DFT results

Sr4SbBiO [I4mm] | r²SCAN | average volume per atom 31.5 Å^3/atom
Y4AgAuMg2 [P4/mmm], (1,1) superlattice | PET-OMat-S (machine-learned potential) | average volume per atom 25.3 Å^3/atom
YScTa2Ir4Sb4 [P21], (2,2) superlattice | PET-MAD-S 1.6 (machine-learned potential) | average volume per atom 21.0 Å^3/atom
Co2CuAl3 [Cmmm] | EAM (force field) | average volume per atom 13.2 Å^3/atom
RuNiPt4 [Amm2] | GGA-PBEsol | average volume per atom 14.1 Å^3/atom
LaAuAlGa2 [Imm2] | HSE | average volume per atom 20.6 Å^3/atom
Pb2Si5Ge5 [Pm], 1 + 1 superlattice | r²SCAN | average volume per atom 24.1 Å^3/atom
Y4CdAuZn2 [Pmm2], (1,1) superlattice | MACE-MPA-0 (machine-learned potential) | average volume per atom 24.0 Å^3/atom
Sn4S4Se3Te [P3m1] | r²SCAN+D3(BJ) | average volume per atom 25.3 Å^3/atom
CuHg2BSe2S2 [C2], 1 + 1 superlattice | PBEsol+D3(BJ) | average volume per atom 19.8 Å^3/atom
AgHgAlGaO4 [P-6m2], (2,2) superlattice | GGA-PBEsol | average volume per atom 12.0 Å^3/atom
CuAgIn2Te4 [Pm], (1,1) superlattice | HSE | average volume per atom 32.6 Å^3/atom
ZrScCu4Ag6 [Pmm2], (1,1) superlattice | r²SCAN | average volume per atom 16.2 Å^3/atom
Hf2RuRh [P4/mmm], 3 + 3 superlattice | PET-OMat-S (machine-learned potential) | average volume per atom 17.2 Å^3/atom
SrY2Se2S2 [P2/m], (3,3) superlattice | HSE | average volume per atom 28.8 Å^3/atom
BaSrAu2As2 [P-3m1], 1 + 1 superlattice | AM05 | average volume per atom 25.4 Å^3/atom